crystal & space group & case & theory & remark & result \\
\hline
ordered Sr₀.₂₅Ca₀.₇₅O & C2/m, #12 & temperature: 300 & HSE & - & lattice thermal conductivity (LTC) along the highest-LTC direction, HSE06-BTE, 300 K 8.84 W/(m K); isotopically pure mean κL at 300 K (HSE06, BTE) 7.46 W/(m K); fractional four-phonon scattering rate Γ4/Γ_tot of heat-carrying phonons at 300 K from the HSE06 Boltzmann transport equation (BTE) 7.3 %; phonon MFP at 50% of cumulative κL at 300 K from the HSE06 Boltzmann transport equation 33.1 nm; lattice contribution to the a-axis thermal conductivity at 300 K (HSE06 + BTE) 7.08 W/(m K); lattice thermal conductivity κb at 300 K from HSE06 BTE calculations 8.84 W/(m K) \\
Hf₂(CN₂)N₂ & P3̄m1, #164 & - & Boltzmann equation in the hybrid HSE06 & - & ratio of coherences' conductivity κC to total lattice thermal conductivity at 300 K (Boltzmann equation, HSE06) 8.65 %; ratio of κL along the most conductive direction to that along the least conductive at 300 K (Boltzmann transport, HSE06) 1.02; HSE06-BTE phonon thermal conductivity at 300 K, minimised over all directions 3.31 W/(m K); HSE06-BTE average phonon linewidth normalized by frequency at 300 K 4.29 %; average lattice thermal conductivity at 300 K (HSE06) 3.36 W/(m K) \\
Y₂Rh₉B₆ & P6/mmm, #191 & - & linear response in r²SCAN & - & dimensionless e-ph coupling constant 0.15 \\
CaBeO₂ & P3₁21, #152 & - & r²SCAN & - & lattice contribution to the thermal conductivity along a at 300 K (Boltzmann transport, r2SCAN functional) 8.72 W/(m K); κL along b at 300 K (r2SCAN, phonon BTE) 8.72 W/(m K); κph ∥ c (300 K, BTE, r2SCAN) 10.54 W/(m K); phonon mean free path at 50% cumulative lattice thermal conductivity at 300 K (BTE, r2SCAN) 47.1 nm; isotope-pure κph at T = 300 K, averaged over directions (BTE, r2SCAN) 9.40 W/(m K); 4ph scattering rate Γ_4ph normalised by the total rate for heat-carrying modes at 300 K (BTE with r2SCAN force constants) 4.2 % \\
Ag2ZrTe3 & C2/m & - & HSE & - & net magnetic moment μ 0.00 μ_B/atom \\
Ag2HgSiSe2S2 & C2 & - & r²SCAN+rVV10 & - & shear modulus 12 GPa; Young modulus 34 GPa \\
CaCuGa₄(130) surface & Cmcm, #63 & - & r²SCAN & - & specific surface energy 0.85 J/m² \\
Ag2CdSiS4 & I-42m & - & HSE06 with spin-orbit coupling & - & E_inv (HSE06, negative for inverted bands) 2.23 eV; HSE06+SOC band gap 2.10 eV; HSE06 topological band gap 0.00 eV \\
MnSO4 & Cmcm & temperature: 300 & HSE & without scattering by spins & lattice thermal conductivity (LTC) along the highest-LTC direction, HSE06-BTE, 300 K 3.44 W/(m K); isotopically pure mean κL at 300 K (HSE06, BTE) 2.81 W/(m K); lattice contribution to the a-axis thermal conductivity at 300 K (HSE06 + BTE) 3.44 W/(m K); lattice thermal conductivity κb at 300 K from HSE06 BTE calculations 2.52 W/(m K); κL,c (300 K, BTE, HSE06) 2.46 W/(m K) \\
HfTaPt₆ & P6₃/mmc, #194 & - & r²SCAN & - & shear modulus 113 GPa; Young modulus 297 GPa \\
RuAs₁₂O₂₀ & I23, #197 & - & G₀W₀@r²SCAN & - & G0W0 onset of fast impact ionisation for electrons 5.29 eV; computed G0W0 quasiparticle gap used in the ionisation rate calculation 2.20 eV; onset of fast hole impact ionization (II) in one-shot GW 6.1 eV; G0W0 quasiparticle lifetime of electrons 15 eV above the conduction band minimum 0.74 fs \\
Ga5As3Te3 & Cm & - & r²SCAN+rVV10 & - & net magnetic moment μ 0.00 μ_B/atom \\
MgTi₄N₅ & Immm, #71 & - & r²SCAN & - & ΔHf -1.80 eV atom⁻¹ \\
V2F7 & C2/c & - & r²SCAN+U & - & ΔHf -3.07 eV atom⁻¹ \\
SnV₂O₆ & P3̄1m, #162 & - & r²SCAN & only rough, in a semimetal & plasma frequency anisotropy ωp,mid/ωp,max along the principal axes 0.71 \\
Ca₃GdTe₄(101) surface & Pmmm, #47 & - & r²SCAN & - & specific surface energy 0.49 J/m² \\